{"compound": "CH3CH2OH* → CH2CH2OH* + H* on Mo(110) precovered with 1.8 CH2CHCHCH2/nm²", "system": "1.12 nm² cell", "method": "harmonic transition-state theory on RPBE//rev-vdW-DF2", "remark": "the layer has a lower arrangement that the search missed; any barrier to entering the layer is left out", "log10 γ (reaction probability per gas-phase collision with the surface, no blocking by the layer, 300 °C)": -13.1}
{"compound": "reaction AlH3(N(CH3)3)* → AlH3* + N(CH3)3* on Ru(0001) precovered with 1.3 hfac per nm²", "system": "1.59 nm² cell, hfac: hexafluoroacetylacetonate", "method": "harmonic transition-state theory on optB88-vdW//rev-vdW-DF2", "remark": "the same calculation in rev-vdW-DF2 missed its lab check on clean surfaces' barriers; may be too fast, as any rise to the separated fragments isn't counted", "log10 γ (reaction probability per gas-phase collision with the surface, no blocking by the layer, 300 °C)": 0.0}